{"formula": "MgZn2Te3", "sg": "P-4m2, No. 115", "case": "strained +6.75% in shear between [100] and [001]", "xc": "HSE06@PBE", "calculated band gap [eV]": 2.2}
{"formula": "ScTaO4", "sg": "Cmmm", "case": "-1% biaxial strain in the (100) plane", "xc": "MACE-MPA-0 (machine-learned potential)", "energy relative to the unstrained cell [meV/atom]": 3.476, "mean in-plane stress, positive in tension [GPa]": -4.692}
{"formula": "MnSnTi2O6", "sg": "R3", "xc": "PET-OMat-S (machine-learned potential)", "shear modulus (Hill average) [GPa]": 31.04, "Young's modulus (Hill average) [GPa]": 85.51, "elastic constant C11 [GPa]": 239.1, "elastic constant C12 [GPa]": 104.3, "elastic constant C13 [GPa]": 60.06, "elastic constant C33 [GPa]": 157.6}
{"formula": "Li2PbZrSe4", "sg": "Pmm2, No. 25", "case": "with the lattice vectors of Li2PbTiSe4", "xc": "PBEsol", "calculated band gap [eV]": 0.0}
{"formula": "W3Mo2Si10", "sg": "C2/m, No. 12", "xc": "PBE", "density of states within about 0.4 eV of the Fermi level [states/eV per atom]": 0.125}
{"formula": "TiMo", "sg": "Pm-3m, No. 221", "xc": "EAM (force field)", "elastic Debye temperature [K]": 448.1}
{"formula": "PtPd3SiGe3", "sg": "Pm, No. 6", "xc": "PBEsol", "density [g/cm³]": 10.10, "mean distance to the nearest neighbour [Å]": 2.462, "lattice constant a [Å]": 5.682, "lattice constant b [Å]": 3.588, "lattice constant c [Å]": 6.133, "β of the conventional cell [°]": 90.13}
{"formula": "hexagonal dipotassium carbonate", "case": "-1.5% axial strain in the [0001] direction", "xc": "HSE06@PBE", "calculated smallest direct gap [eV]": 5.144}
{"formula": "Lu4AlNbO10", "sg": "Cc", "case": "+3% biaxial strain in the (001) plane", "xc": "r2SCAN+D3(BJ)", "mean electron effective mass [m_e]": 0.69}
{"formula": "LaOH", "sg": "Fddd, No. 70", "case": "at 3 gigapascals", "xc": "r2SCAN+SOC", "volume [Å³/atom]": 17}
{"formula": "tin(IV) sulfide", "case": "2D sheet, uniaxial Δa/a_0 = +1.6% at fixed transverse dimensions, with a the shortest lattice vector", "xc": "WC", "calculated smallest direct gap [eV]": 1.790}
{"formula": "TlVC2", "sg": "R3m, No. 160", "xc": "PET-MAD-S 1.6 (machine-learned potential)", "formation energy [eV/atom]": 0.9}